Computed values

a-B0.5La0.5O0.91N0.39/GaN stack by r²SCAN with hybrid band edges (remark: a learned potential made the glass; this method failed a lab check: barrier for electrons) → electron barrier 1.954 eV
Mo2B/AlN(10-10) metal-semiconductor junction by r2SCAN → interface energy 3.15 J/m²